Compound, Symmetry, System, Functional, Result, measured
LuMgPd2, "P63/mmc, #194", -, r²SCAN, hyperbolic bandwidth 0.00 eV; chroma C* 20; lightness L* 75; a* value 13; CIELAB yellow-blue coordinate b* 15; lowest of the three principal plasma energies 4.84 eV, -
Na2CoH5, "P4/mmm, #123", -, r²SCAN, calculated Kane energy parameter of the lowest vertical band-to-band transition 0.00 eV; calculated optical absorption edge minus bandgap 0.68 eV, -
MgSb2Te4, "R-3m, #166", -, r²SCAN, ΔHf -0.37 eV per atom, -
Y3ZnC, "Cmcm, #63", -, GGA-PBEsol, net spin moment 0.00 μB per atom, -
CoMnFe2O6, "R3, #146", -, r2SCAN+U, ΔHf -1.66 eV per atom, -
Li4Co3Ti2O9, "C2/m, #12", -, r2SCAN+U, average volume per atom 9.0 Å3/atom, -
antimony sulfide bromide (SbSBr), "Pnma, #62", -, HSE, calculated VBM–CBM gap 2.39 eV, optical gap = 2.22 eV (optical absorption)
lanthanum(II) bromide (LaBr2), "I4/mmm, #139", -, r²SCAN, electrical resistivity at 300 K 47.2 μΩ cm, -
In3ICl2, "C2/m, #12", -, "an optimally tuned hybrid (PBE-based, with a spin-orbit correction)", calculated energy difference ΔEg between the smallest direct and fundamental band gaps using the optimally tuned (OT) hybrid 0.00 eV, -
YbMg(CO3)2, R-3, compare: mixture, LDA, calculated Kohn–Sham gap in the local-density approximation (LDA) 0.57 eV, -
CaHgSn2O6, "Pmn21, #31", temperature: 300, "Boltzmann equation in PET-MAD, on a structure that the potential relaxed and DFT didn't", "off-diagonal share of the lattice thermal conductivity at 300 K in an MLIP-based BTE calculation 20 %; fraction of the scattering of heat-carrying phonons arising from four-phonon (4ph) processes at 300 K in a Boltzmann transport calculation with a machine learning interatomic potential (MLIP) 10 %; Λ at κ_cum/κL = 0.5 (MLP-based phonon BTE, 300 K) 15.8 nm", -
RaGaReN4, "I-4, #82", -, GGA-PBEsol, calculated lowest direct bandgap 2.39 eV, -